{"formula": "PbB2Se4", "sg": "P21/c", "xc": "derived from the Wannier-Mott model (on r2SCAN's masses and permittivity) and from G0W0 from r2SCAN", "S1 exciton binding energy normalized to the lowest direct G₀W₀ bandgap [%]": 2.5}
{"formula": "BaB2Se6", "sg": "Cmce", "xc": "derived from the Wannier-Mott model (on r2SCAN's masses and permittivity) and from G0W0 from r2SCAN", "S1 exciton binding energy normalized to the lowest direct G₀W₀ bandgap [%]": 3.55}